Simulation summary

(101)-oriented alpha-cristobalite SiO2 with 4.9 Q3 Si-OH surface sites per nm², band of the Si-O stretch of O bonded to Ge and Si (mixed with the bend of OH bonded to Ge; Ge-O stretch of O bonded to Ge and Si; 2 modes per cell) at the reacting site before the step Ge-O-H* + HfCl4 → Ge-O-HfCl3* + HCl (earlier: GeCl4 binds at O-H and loses Cl as HCl, then H2O replaces the grafted group's Cl with OH, releasing HCl (three times)), in-plane cell area of 1.6 nm²
functional: rev-vdW-DF2
remark: such values missed their lab check in r2SCAN+rVV10
ω_harm (intensity-weighted mean): 1096 cm^-1